Calculated properties

trigonal BaLi2Te6Y4 (P3m1, No. 156) was studied in r²SCAN, where its net spin moment equals 0.00 μ_B/atom. Within r²SCAN+rVV10, rhombohedral Te4Zr3 (R3m, No. 160) is found to have a net spin moment of 0.00 μ_B/atom. Ba4AlVO8 (Pc) was studied in r²SCAN, where its net spin moment equals 0.00 μ_B/atom. Within r²SCAN+D4, MoSeS (P-3m1) is found to have a net spin moment of 0.00 μ_B/atom. Within r²SCAN, cubic BiLa8Se7 (Fm-3m, No. 225) is found to have a net spin moment of 0.00 μ_B/atom. cubic Be4MgPd (F-43m, No. 216) was studied in r²SCAN, where its net spin moment equals 0.00 μ_B/atom. Within r²SCAN+U, monoclinic Cs4KNiO4 (P21/c, No. 14) (remark: the magnetic order is undecided) is found to have a net spin moment of 0.30 μ_B/atom. Within r²SCAN, hexagonal ordered Mg0.6Hg0.1Zn0.3 (P63mc, No. 186) is found to have a net spin moment of 0.00 μ_B/atom. tetragonal Au2Cu3 (I4/mmm, No. 139) was studied in r²SCAN+rVV10, where its net spin moment equals 0.00 μ_B/atom. orthorhombic Al3AuK2Te6 (Ibam, No. 72) was studied in r²SCAN, where its net spin moment equals 0.00 μ_B/atom. Within r²SCAN, LuBeCrO4 (Pnma) is found to have a net spin moment of 0.00 μ_B/atom. Within r²SCAN, cubic Ge3Nb12Sb (Fm-3, No. 202) is found to have a net spin moment of 0.00 μ_B/atom. Within HSE06, orthorhombic Cl2CsGaS (Pnma, No. 62) is found to have a net spin moment of 0.00 μ_B/atom. Within r²SCAN, tetragonal GeMoTc2 (P42/mmc, No. 131) is found to have a net spin moment of 0.00 μ_B/atom. Within r²SCAN, tetragonal BaInO (P4/mmm, No. 123) is found to have a net spin moment of 0.00 μ_B/atom. Within r²SCAN+rVV10, tetragonal BiLi5Sn2 (P4/mmm, No. 123) is found to have a net spin moment of 0.00 μ_B/atom.